Simulation summary

(0001) rhombohedral palladium mercury lead selenide Pd3HgPbSe2 surface (No. 166)
functional: DFT (r2SCAN)
surface formation energy: 0.5 J m-2

(001) α'-Sr2SiO4 surface
functional: r2SCAN+rVV10
surface formation energy: 1.0 J m-2

(102) tetragonal thallium silver gallium telluride TlAg2GaTe4 surface (No. 82)
functional: r2SCAN+rVV10
surface formation energy: 0.4 J m-2

(10-1) triclinic FeGeSi30 surface (No. 1), spin polarisation off
functional: DFT (r2SCAN)
remark: perhaps lowered by a distortion
surface formation energy: 1.4 J m-2

(10-2) monoclinic barium phosphide BaP2 surface (No. 14)
functional: DFT (r2SCAN)
surface formation energy: 0.6 J m-2

(100) monoclinic lead lanthanum selenide PbLaSe3 surface (No. 14)
functional: r2SCAN+rVV10
surface formation energy: 0.2 J m-2

TiMnAs2 (P-3m1), (20-21) surface
functional: DFT (r2SCAN)
surface formation energy: 1.2 J m-2

(211) spinel Mg2GeO4 surface
functional: r2SCAN+U
surface formation energy: 1.9 J m-2